Relaxed structures from a DFT study of C on Sb's site at the Ga core of the 30° Shockley partial in GaSb (F-43m)

They can include metastable forms and reference structures, such as a clean host or a free molecule. Learned potentials proposed many of the starting structures, and made any amorphous part.

The defect in the dipole's cell (CGa288Sb287), relaxed in r2SCAN:
576
Lattice="23.1983 -21.2788 1.0439 21.9976 21.2788 -0.9209 0 0 17.3492" pbc="T T T"
Sb 13.512 10.204 -0.393
Ga 16.028 11.109 -0.268
Ga 31.082 11.052 -0.316
Sb 16.043 13.787 -0.257
Sb 18.602 6.649 -0.197
Sb 26.133 6.622 -0.162
Ga 21.116 7.517 -0.162
Ga 28.631 7.498 -0.22
Sb 21.084 10.173 -0.178
Sb 28.595 10.151 -0.227
Ga 23.593 11.047 -0.172
Ga 18.582 14.613 -0.157
Ga 26.094 14.586 -0.168
Sb 23.712 3.086 -0.073
Ga 18.672 3.993 -0.122
Ga 26.209 3.968 -0.1
Sb 23.593 13.705 -0.136
Sb 26.119 17.243 -0.088
Sb 18.657 17.267 -0.064
Ga 21.171 18.163 -0.036
Sb 21.347 -0.445 0.077
Ga 23.842 0.432 0.057
Ga 16.462 0.455 0.061
Sb 14.018 -0.48 0.151
Ga 14.038 -3.145 0.305
Ga 29.077 -3.096 0.267
Sb 31.693 -7.499 0.436
Sb 34.231 -3.878 0.433
Ga 11.613 -6.833 0.5
Ga 34.209 -6.553 0.54
Sb 11.629 -4.217 0.507
Sb 9.082 -7.592 0.638
Ga 6.609 -3.134 0.77
Ga 36.769 -3.007 0.931
Sb 6.646 -0.454 0.932
Ga 4.209 0.48 1.044
Sb 44.518 -0.444 1.146
Sb 36.907 -0.357 1.204
Ga 42.011 0.45 1.183
Sb 4.56 3.121 1.302
Ga 7.116 3.991 1.373
Ga 37.324 3.978 1.539
Sb 7.176 6.653 1.478
Sb 37.359 6.637 1.631
Ga 9.713 7.507 1.692
Sb 12.358 3.051 1.831
Sb 34.829 3.188 1.822
Ga 32.375 7.537 1.789
Sb 32.348 10.182 1.822
Ga 12.252 11.107 1.755
Ga 14.864 3.987 1.95
Sb 14.807 6.65 1.861
Sb 29.895 6.623 1.937
Ga 17.322 7.544 1.949
Sb 17.298 10.209 1.919
Sb 10.363 -0.675 2.009
Ga 29.965 3.965 2
Sb 22.374 6.629 2.017
Ga 24.879 7.503 2.008
Sb 24.843 10.159 1.994
Ga 27.344 11.034 1.951
Ga 19.821 11.064 1.984
Sb 19.83 13.723 2.017
Sb 27.332 13.687 1.983
Ga 22.343 14.603 2.038
Sb 32.511 -0.452 2.145
Sb 19.942 3.101 2.073
Sb 27.475 3.083 2.068
Ga 22.448 3.974 2.083
Sb 22.396 17.262 2.127
Ga 24.902 18.153 2.106
Sb 25.148 -0.454 2.215
Ga 20.103 0.449 2.248
Ga 27.648 0.429 2.17
Ga 22.74 -17.274 2.333
Sb 17.614 -0.444 2.292
Ga 12.732 0.441 2.263
Sb 20.231 -18.171 2.356
Sb 22.822 -14.618 2.425
Ga 25.333 -13.729 2.437
Ga 22.831 -6.642 2.44
Sb 22.774 -3.986 2.373
Ga 17.756 -3.1 2.397
Ga 25.279 -3.108 2.378
Ga 17.84 -13.729 2.48
Sb 17.852 -11.075 2.517
Sb 25.364 -11.069 2.472
Ga 20.348 -10.184 2.47
Ga 27.88 -10.188 2.519
Sb 20.329 -7.528 2.456
Sb 27.876 -7.529 2.495
Ga 15.316 -6.664 2.537
Sb 15.275 -4.008 2.483
Sb 30.356 -3.984 2.482
Ga 32.87 -3.065 2.534
Ga 30.392 -6.641 2.578
Ga 10.338 -3.267 2.615
Ga 34.828 0.657 2.615
Sb 32.939 -11.092 2.686
Ga 12.852 -10.228 2.663
Sb 12.837 -7.585 2.694
Sb 35.473 -7.495 2.742
Ga 7.829 -6.721 2.826
Sb 7.842 -4.076 2.886
Ga 38.001 -6.634 2.975
Ga 8.1 0.452 2.996
Sb 38.051 -3.976 3.072
Ga 40.6 -3.127 3.155
Sb 3.015 -0.455 3.203
Ga 0.531 0.455 3.254
Sb 40.853 -0.471 3.373
Ga 38.38 0.396 3.385
Sb 8.426 3.069 3.529
Sb 38.527 3.076 3.699
Ga 36.126 7.52 3.827
Ga 10.994 3.889 3.924
Sb 10.991 6.58 3.894
Ga 33.635 4.153 3.981
Sb 33.598 6.759 3.978
Ga 13.511 7.512 4.007
Sb 13.512 10.191 3.953
Ga 31.103 11.036 4.02
Sb 18.59 6.654 4.142
Ga 28.645 7.507 4.113
Sb 28.603 10.16 4.108
Ga 16.034 11.078 4.089
Sb 16.051 13.742 4.119
Sb 16.15 3.101 4.164
Sb 31.214 3.08 4.161
Ga 18.663 3.993 4.218
Ga 26.217 3.964 4.234
Sb 26.147 6.621 4.172
Ga 21.108 7.517 4.176
Sb 21.081 10.175 4.157
Ga 23.591 11.054 4.164
Sb 23.596 13.714 4.197
Ga 18.576 14.604 4.193
Ga 26.103 14.595 4.167
Sb 26.152 17.257 4.244
Ga 31.289 0.4 4.33
Sb 23.721 3.087 4.26
Sb 18.629 17.262 4.289
Ga 21.147 18.153 4.31
Sb 28.816 -0.46 4.404
Sb 21.404 -0.446 4.401
Ga 23.895 0.435 4.379
Ga 16.297 0.453 4.431
Sb 23.977 -18.163 4.499
Ga 26.503 -17.263 4.518
Ga 21.514 -3.101 4.533
Sb 13.794 -0.473 4.545
Ga 19.007 -17.282 4.552
Sb 19.077 -14.622 4.636
Sb 26.586 -14.606 4.611
Ga 21.575 -13.73 4.603
Sb 21.597 -11.07 4.638
Ga 24.102 -10.185 4.637
Sb 24.088 -7.527 4.62
Ga 26.6 -6.651 4.649
Ga 19.078 -6.648 4.627
Sb 19.021 -3.992 4.563
Sb 26.548 -3.995 4.572
Ga 14.011 -3.125 4.646
Ga 29.058 -3.105 4.615
Ga 29.112 -13.724 4.679
Sb 29.153 -11.06 4.703
Ga 16.607 -10.194 4.697
Sb 16.585 -7.541 4.689
Sb 14.127 -11.116 4.787
Ga 31.679 -10.175 4.828
Sb 31.697 -7.5 4.773
Ga 11.552 -6.661 4.849
Sb 34.246 -3.879 4.778
Ga 34.218 -6.561 4.874
Sb 11.526 -3.988 4.861
Sb 9.078 -7.59 4.976
Ga 6.665 -3.146 5.101
Ga 34.906 0.676 5.139
Sb 6.887 -0.475 5.21
Ga 36.814 -3.071 5.25
Ga 4.375 0.453 5.335
Sb 44.489 -0.456 5.538
Sb 37.203 -0.456 5.649
Ga 42.009 0.45 5.611
Sb 4.578 3.111 5.628
Ga 7.125 3.982 5.691
Sb 7.184 6.647 5.803
Ga 37.344 4.034 5.902
Sb 37.368 6.673 5.988
Ga 9.717 7.506 6.023
Sb 34.876 3.169 6.068
Ga 12.251 11.113 6.094
Sb 12.319 3.032 6.189
Sb 14.795 6.633 6.209
Ga 32.371 7.549 6.19
Sb 32.349 10.189 6.188
Ga 14.845 3.964 6.297
Ga 29.952 3.974 6.312
Sb 22.378 6.628 6.35
Sb 29.89 6.629 6.28
Ga 17.313 7.532 6.3
Ga 24.883 7.5 6.339
Sb 17.296 10.199 6.278
Sb 24.842 10.155 6.327
Ga 27.343 11.027 6.288
Ga 19.82 11.057 6.324
Sb 27.326 13.679 6.323
Sb 32.765 -0.382 6.428
Sb 19.949 3.101 6.404
Sb 27.466 3.083 6.415
Ga 22.454 3.973 6.418
Sb 19.835 13.716 6.358
Ga 22.346 14.602 6.375
Ga 24.91 18.159 6.431
Ga 20.133 0.449 6.544
Sb 22.403 17.261 6.459
Sb 17.65 -0.45 6.562
Sb 25.11 -0.457 6.589
Ga 27.595 0.428 6.57
Sb 20.231 -18.166 6.716
Ga 22.739 -17.268 6.683
Sb 22.771 -3.987 6.718
Ga 17.759 -3.106 6.721
Ga 25.276 -3.11 6.723
Sb 22.821 -14.611 6.767
Ga 17.855 -13.717 6.823
Ga 25.331 -13.717 6.779
Sb 25.367 -11.059 6.81
Ga 20.351 -10.18 6.814
Sb 20.328 -7.525 6.801
Sb 27.888 -7.515 6.832
Ga 22.829 -6.643 6.785
Sb 15.278 -4.016 6.801
Sb 30.381 -3.957 6.816
Ga 12.567 0.425 6.763
Sb 17.855 -11.066 6.86
Ga 27.885 -10.176 6.861
Ga 15.323 -6.673 6.861
Ga 30.409 -6.621 6.914
Ga 32.899 -3.018 6.87
Sb 32.94 -11.093 7.023
Ga 12.862 -10.252 6.96
Sb 12.845 -7.604 6.956
Sb 35.467 -7.489 7.089
Ga 10.307 -3.261 7.136
Ga 7.823 -6.737 7.169
Ga 37.997 -6.634 7.334
Sb 7.819 -4.093 7.256
Sb 38.034 -3.976 7.451
Ga 40.579 -3.12 7.515
Sb 3.065 -0.447 7.486
Ga 7.929 0.48 7.493
Ga 0.575 0.455 7.577
Sb 10.285 -0.666 7.744
Sb 40.771 -0.459 7.784
Sb 8.388 3.094 7.883
Ga 38.29 0.458 7.958
Sb 38.503 3.121 8.083
Sb 10.982 6.594 8.236
Ga 36.125 7.528 8.191
Ga 10.973 3.906 8.272
Ga 33.667 3.963 8.314
Sb 33.641 6.627 8.315
Ga 13.506 7.522 8.347
Sb 13.512 10.204 8.294
Sb 28.596 10.148 8.447
Ga 31.086 11.044 8.367
Ga 16.03 11.103 8.44
Sb 16.169 3.094 8.499
Sb 31.187 3.109 8.494
Sb 18.602 6.65 8.479
Sb 26.136 6.619 8.514
Ga 21.116 7.517 8.512
Ga 28.635 7.495 8.458
Sb 21.084 10.173 8.495
Ga 23.593 11.047 8.5
Sb 23.592 13.705 8.535
Sb 16.045 13.778 8.487
Ga 18.582 14.609 8.529
Ga 26.093 14.586 8.504
Ga 31.447 0.471 8.593
Sb 23.716 3.085 8.603
Ga 18.672 3.993 8.552
Ga 26.213 3.965 8.579
Sb 26.119 17.243 8.583
Sb 18.652 17.264 8.622
Ga 21.168 18.161 8.646
Sb 28.944 -0.447 8.71
Ga 23.85 0.431 8.743
Ga 16.462 0.454 8.735
Sb 23.99 -18.162 8.837
Ga 26.515 -17.264 8.848
Sb 14.018 -0.481 8.824
Sb 21.352 -0.445 8.756
Ga 19.003 -17.279 8.912
Sb 26.592 -14.606 8.942
Ga 21.576 -13.728 8.947
Sb 19.006 -3.988 8.903
Sb 26.565 -3.982 8.909
Ga 21.5 -3.1 8.872
Sb 19.076 -14.619 8.985
Ga 29.12 -13.731 9.01
Sb 21.602 -11.068 8.978
Sb 29.156 -11.063 9.039
Ga 16.595 -10.198 9.04
Ga 24.108 -10.18 8.978
Sb 16.569 -7.542 9.032
Sb 24.1 -7.522 8.958
Ga 19.062 -6.645 8.968
Ga 26.612 -6.64 8.986
Ga 14.038 -3.146 8.978
Ga 29.081 -3.097 8.954
Sb 14.104 -11.094 9.136
Sb 31.695 -7.494 9.114
Sb 34.224 -3.862 9.135
Ga 31.68 -10.17 9.164
Ga 11.613 -6.835 9.17
Ga 34.21 -6.542 9.218
Sb 11.629 -4.219 9.178
Sb 9.083 -7.598 9.314
Ga 6.608 -3.134 9.442
Ga 36.778 -3.037 9.629
Sb 6.643 -0.454 9.602
Ga 4.206 0.483 9.714
Sb 44.525 -0.449 9.88
Ga 42.02 0.444 9.97
Sb 4.561 3.124 9.975
Ga 7.117 3.997 10.046
Sb 37.032 -0.429 10.16
Sb 7.179 6.66 10.153
Ga 37.332 3.988 10.329
Sb 37.366 6.642 10.345
Ga 9.715 7.518 10.368
Ga 12.256 11.134 10.435
Sb 12.358 3.05 10.505
Sb 34.849 3.151 10.523
Sb 14.809 6.647 10.538
Ga 32.384 7.521 10.492
Sb 32.352 10.17 10.507
Ga 14.864 3.985 10.625
Sb 29.897 6.623 10.618
Ga 17.325 7.535 10.631
Sb 17.305 10.197 10.61
Ga 27.344 11.033 10.623
Sb 10.362 -0.675 10.672
Sb 19.943 3.099 10.745
Ga 29.966 3.967 10.693
Sb 22.375 6.628 10.69
Ga 24.879 7.503 10.682
Sb 24.843 10.158 10.666
Ga 19.826 11.061 10.661
Sb 19.838 13.718 10.697
Sb 27.333 13.686 10.654
Ga 22.349 14.597 10.714
Sb 27.477 3.081 10.752
Ga 22.448 3.973 10.757
Sb 22.402 17.254 10.802
Ga 24.907 18.151 10.78
Sb 25.165 -0.45 10.903
Sb 32.576 -0.422 10.852
Ga 12.731 0.44 10.935
Ga 20.1 0.447 10.921
Ga 27.673 0.427 10.878
Ga 22.745 -17.272 11.024
Sb 22.775 -3.983 11.049
Sb 17.611 -0.446 10.965
Sb 20.236 -18.171 11.065
Sb 22.825 -14.615 11.107
Ga 25.337 -13.724 11.117
Sb 25.369 -11.064 11.149
Ga 20.349 -10.182 11.15
Sb 20.33 -7.526 11.132
Ga 22.832 -6.64 11.117
Ga 17.755 -3.102 11.071
Ga 25.281 -3.105 11.056
Ga 17.847 -13.727 11.174
Sb 17.854 -11.073 11.198
Ga 27.886 -10.178 11.197
Sb 27.886 -7.519 11.172
Ga 15.315 -6.666 11.21
Sb 15.274 -4.009 11.156
Sb 30.376 -3.965 11.163
Ga 12.852 -10.231 11.33
Ga 30.403 -6.622 11.258
Ga 10.337 -3.266 11.284
Ga 32.894 -3.036 11.263
Sb 32.945 -11.077 11.363
Sb 12.836 -7.587 11.364
Sb 35.48 -7.459 11.427
Ga 34.909 0.637 11.39
Ga 7.829 -6.721 11.497
Sb 7.842 -4.075 11.557
Ga 37.99 -6.547 11.703
Ga 8.104 0.454 11.664
Ga 40.592 -3.118 11.835
Sb 38.017 -3.86 11.856
Sb 3.044 -0.458 11.886
Ga 0.569 0.455 11.953
Sb 40.766 -0.467 12.144
Sb 8.428 3.072 12.2
Sb 38.502 2.994 12.473
Ga 36.115 7.546 12.514
Ga 38.215 0.234 12.598
Ga 10.996 3.892 12.596
Sb 10.993 6.585 12.567
Sb 13.515 10.199 12.625
Ga 33.668 4.087 12.7
Sb 33.613 6.71 12.672
Ga 13.512 7.517 12.68
Ga 31.101 11.04 12.694
Sb 16.15 3.097 12.838
Sb 18.595 6.643 12.817
Sb 26.145 6.623 12.847
Ga 28.642 7.509 12.79
Sb 21.086 10.172 12.832
Sb 28.602 10.162 12.782
Ga 16.033 11.088 12.766
Ga 23.595 11.051 12.838
Sb 16.057 13.759 12.798
Ga 26.108 14.593 12.841
Sb 23.719 3.088 12.936
Sb 31.223 3.081 12.852
Ga 18.665 3.984 12.893
Ga 26.214 3.966 12.912
Ga 21.11 7.514 12.851
Sb 23.603 13.71 12.872
Ga 18.586 14.609 12.868
Sb 26.157 17.254 12.918
Sb 18.636 17.261 12.961
Ga 21.155 18.144 12.984
Sb 21.4 -0.446 13.075
Sb 28.888 -0.447 13.102
Ga 23.891 0.436 13.054
Ga 31.387 0.41 13.062
Ga 16.293 0.45 13.104
Sb 23.995 -18.16 13.181
Ga 26.516 -17.255 13.195
Sb 19.02 -3.99 13.237
Sb 26.554 -3.988 13.247
Ga 21.513 -3.101 13.207
Sb 13.79 -0.474 13.218
Ga 18.978 -17.321 13.261
Sb 19.068 -14.649 13.325
Sb 26.598 -14.596 13.288
Ga 21.565 -13.741 13.283
Sb 21.594 -11.077 13.315
Ga 24.101 -10.186 13.313
Sb 24.091 -7.526 13.295
Ga 19.077 -6.646 13.302
Ga 26.604 -6.645 13.324
Ga 14.01 -3.126 13.319
Ga 29.067 -3.098 13.293
Ga 29.124 -13.706 13.354
Sb 29.171 -11.037 13.378
Ga 16.605 -10.19 13.374
Sb 16.584 -7.538 13.364
Sb 31.737 -7.444 13.447
Sb 14.119 -11.097 13.464
Ga 31.7 -10.131 13.501
Ga 11.549 -6.658 13.519
Ga 34.262 -6.438 13.545
Sb 11.523 -3.984 13.533
Sb 34.376 -3.724 13.464
Sb 9.076 -7.587 13.649
Ga 6.669 -3.145 13.774
Sb 6.91 -0.476 13.883
Ga 35.357 0.484 13.885
Ga 36.952 -2.445 14.023
Ga 4.407 0.454 14.008
Sb 44.518 -0.468 14.22
C 37.165 -0.404 14.256
Ga 42.039 0.419 14.303
Sb 4.59 3.114 14.302
Ga 7.133 3.988 14.364
Sb 7.191 6.654 14.476
Ga 37.345 4.108 14.596
Sb 37.363 6.726 14.67
Ga 9.723 7.518 14.694
Sb 34.95 3.061 14.752
Ga 12.257 11.135 14.76
Sb 12.32 3.031 14.863
Sb 14.796 6.631 14.88
Ga 32.368 7.551 14.856
Sb 17.303 10.189 14.941
Sb 32.346 10.191 14.857
Ga 14.845 3.962 14.97
Ga 29.951 3.976 14.993
Sb 22.378 6.629 15.025
Sb 29.887 6.632 14.954
Ga 17.316 7.524 14.97
Ga 24.881 7.502 15.014
Sb 24.843 10.157 15.003
Ga 27.343 11.029 14.963
Ga 19.824 11.055 14.997
Sb 19.843 13.713 15.031
Sb 27.327 13.68 14.999
Ga 22.354 14.596 15.05
Sb 32.937 -0.363 15.129
Sb 19.948 3.099 15.08
Sb 27.465 3.084 15.089
Ga 22.452 3.974 15.092
Sb 22.41 17.254 15.133
Ga 24.916 18.155 15.105
Sb 17.646 -0.45 15.236
Ga 20.128 0.448 15.217
Ga 27.598 0.429 15.233
Sb 25.113 -0.456 15.256
Sb 20.253 -18.192 15.398
Ga 22.747 -17.267 15.359
Sb 22.824 -14.612 15.443
Sb 22.771 -3.985 15.392
Ga 17.758 -3.105 15.395
Ga 25.275 -3.108 15.395
Ga 12.567 0.425 15.439
Ga 17.857 -13.704 15.501
Ga 25.333 -13.715 15.454
Sb 17.858 -11.056 15.535
Sb 25.37 -11.057 15.484
Ga 20.353 -10.174 15.488
Ga 27.888 -10.171 15.534
Sb 20.329 -7.521 15.475
Sb 27.894 -7.511 15.505
Ga 15.321 -6.668 15.535
Ga 22.83 -6.64 15.458
Sb 15.277 -4.012 15.476
Sb 30.393 -3.951 15.488
Ga 32.906 -3 15.522
Ga 12.853 -10.234 15.634
Sb 12.84 -7.591 15.63
Ga 30.415 -6.612 15.584
Sb 32.947 -11.078 15.694
Sb 35.469 -7.458 15.747
Ga 7.823 -6.732 15.842
Ga 10.308 -3.26 15.813
Sb 7.819 -4.09 15.932
Ga 37.974 -6.539 15.957
Ga 38.002 0.259 16.017
Sb 38.034 -3.849 16.078
Ga 40.6 -3.093 16.183
Sb 3.098 -0.452 16.154
Ga 0.618 0.454 16.235
Ga 7.935 0.481 16.172
Sb 10.288 -0.667 16.428
Sb 40.631 -0.435 16.38
Sb 8.39 3.095 16.558
Sb 38.467 2.97 16.668
Ga 10.975 3.906 16.945
Ga 33.684 3.954 16.936
Sb 10.983 6.594 16.908
Ga 36.106 7.563 16.859
Sb 33.637 6.624 16.97
Ga 13.507 7.522 17.015
Ga 31.461 0.455 17.213
Sb 16.169 3.095 17.174
Sb 31.201 3.102 17.158
Sb 28.946 -0.446 17.364
Sb 24.004 -18.164 17.507
Ga 26.523 -17.263 17.521
Ga 21.5 -3.099 17.546
Ga 18.948 -17.326 17.556
Sb 19.059 -14.652 17.649
Sb 26.596 -14.606 17.614
Ga 21.558 -13.744 17.617
Sb 21.596 -11.08 17.65
Sb 24.097 -7.527 17.63
Ga 19.063 -6.642 17.642
Sb 19.005 -3.985 17.577
Sb 26.562 -3.985 17.58
Ga 29.122 -13.732 17.684
Sb 29.156 -11.065 17.712
Ga 16.594 -10.19 17.713
Ga 24.102 -10.187 17.65
Sb 16.568 -7.535 17.706
Ga 26.61 -6.643 17.657
Sb 14.096 -11.068 17.81
Ga 31.679 -10.174 17.837
